Li3TaSe4 in P-43m by PBEsol -> computed band-gap energy 2.60 eV